| Compound | Case | Theory | Remark | Result |
|---|---|---|---|---|
| Y2O3/GaN interface | - | dielectric-dependent PBE0 | a learned potential made the glass | theoretical energy gap of the insulator 5.461 eV |
| I-42d CuGaTe2(103) on Fm-3m LiBr(100) | - | r²SCAN+rVV10 with HSE06 band edges | - | valence band offset Ev(CuGaTe2) − Ev(LiBr) 2.84 eV; conduction band offset Ec(CuGaTe2) − Ec(LiBr) -2.10 eV |
| TaIr3(100) [Pm-3m] grown on SrTiO3(100) [Pm-3m] | - | r²SCAN+rVV10 | this method failed a lab check: work of separation | W_sep 3.54 J m⁻² |
| Rh on top of β-Ga2O3(100) | - | r²SCAN | - | interfacial energy 2.53 J m⁻² |
| Ge/Si(001) heterojunction with N on an interfacial Ge or Si site | impurity sheet density 1.69×10¹⁴ cm⁻² | HSE06 | another sort of site lies lower | ΔE vs. main interface site (Si site, Si interior) 0.04 eV; relative energy (Si site in the 3rd Si atomic layer vs. main interface site) 0.00 eV; relative energy of the interface interstitial (main interface site as zero) -0.27 eV; energy at the substitutional site in the second Si atomic layer relative to the main interface site 0.00 eV; ΔE vs. main interface site (Ge site, Ge interior) 0.48 eV |
| Ag(111) coating on N-terminated TaN(11−21) (ε-TaN type) | - | r²SCAN+rVV10 | - | W_sep 1.69 J m⁻²; adhesion energy Wad (capped at twice the metal's surface energy) 1.69 J m⁻²; Young–Dupré contact angle 69 deg; interfacial separation 1.95 Å |
| Sb(0001)/HfSe2 monolayer contact | - | r²SCAN+rVV10 with HSE06 band edges | this method failed a lab check: a barrier's change between two contacts, against spectra | n-SBH 0.209 eV; p-SBH 0.927 eV |
| InSe(0001) [P6_3/mmc]/CdS(10-10) [P6_3mc] heterojunction | - | r²SCAN+rVV10 with HSE06 band edges | - | valence band offset Ev(InSe) − Ev(CdS) 0.36 eV; conduction band offset Ec(InSe) − Ec(CdS) -0.71 eV |